Computed values

Mo1 Ta1 [Cmmm, orthorhombic] was studied in DFT-r2SCAN, where its shear sound speed (polycrystalline) equals 2.331 km s⁻¹ and its elastic-constant Debye temperature T_D equals 305.6 K.

Within GW (G0W0@PBEsol), Pt1 Si1 Ti1 [F-43m, cubic] (at 16 GPa) is found to have a calculated minimum direct band gap of 2.412 eV.

Mn1 Os1 Pr4 [I-4m2, tetragonal] was studied in DFT-PBE, where its volume per atom equals 28.8 Å³/atom.

O6 Te1 Tl6 [R-3, rhombohedral] (+0.75% uniaxial strain along [1-100]) was studied in DFT-PBE, where its c-axis lattice parameter equals 11.18 Å, its mass per unit volume equals 7.866 g/cm3, its ⟨d_NN⟩ equals 2.177 Å, its shortest center-to-vertex distance in the O coordination polyhedron equals 1.975 Å, its longest O–X distance (X = first-shell neighbor) equals 1.977 Å and its mean strain normal to the load axis equals -0.314 %.

ordered Ba₀.₅Sr₀.₅CrO₃ [Fm-3m, cubic] (on the lattice of BaSrMo2O6) was studied in DFT-PBEsol, where its near-Fermi-level density of states (DOS, window half-width ≈ 0.2 eV) equals 0.782 states/eV per atom, its spin polarization near the Fermi level equals 99.92 % and its maximum site-projected spin moment equals 1.936 μB.

Within GFN1-xTB (tight binding), In8P7As [R3] is found to have a B_0 of 67 GPa.

Within DFT-PBEsol, Al1 H1 N2 V1 [P-6m2, hexagonal] is found to have a lattice parameter a of 2.908 Å, a c-axis lattice parameter of 6.003 Å, a mass per unit volume of 4.038 g/cm3, a ⟨d_NN⟩ of 1.822 Å, a shortest center-to-vertex distance in the V coordination polyhedron of 2.031 Å and a longest V–X distance (X = first-shell neighbor) of 2.031 Å.

Within DFT-PBEsol, Ni1 Si2 Ta1 [P4/mmm, tetragonal] is found to have a volume per atom of 13.2 Å³/atom.

Within DFT-PBEsol, Co1 Ir1 Mo1 Ni1 [Pmmm, orthorhombic] is found to have a heat of formation of -0.10 eV atom⁻¹.

Within PET-OMat-S (machine-learned potential), Mg6CdFeO8 [P4/mmm] is found to have a volume per atom of 10.5 Å³/atom.

Within DFT (LDA), CdZn2O3 [Cm] (+1.5% shear strain between [100] and [010]) is found to have a calculated E_g of 0.15 eV.

CoNiGe2 [Pmm2] was studied in DFT-r2SCAN, where its near-Fermi-level density of states (DOS, window half-width ≈ 0.2 eV) equals 0.325 states/eV per atom, its average band velocity magnitude at E_F equals 4.060 10⁵ m/s, its spin polarization near the Fermi level equals -42.16 % and its maximum site-projected spin moment equals 0.801 μB.